## zincblende zinc selenide, interstitial Fe, charge state +1, 3 unpaired electrons
r²SCAN results
d_Fe–Zn (3 nearest Zn): 2.60 Å
radial force constant k$_r$ between Fe and each of its 3 nearest Zn neighbours: 2.3 eV/Å²
4th shortest Fe–Zn interatomic distance: 2.65 Å
Fe–Zn stretching force constant for the 4th nearest Zn atom: 2.2 eV/Å²
d_Fe–Se (3 nearest Se): 2.75 Å
radial force constant k$_r$ between Fe and each of its 3 nearest Se neighbours: 0.7 eV/Å²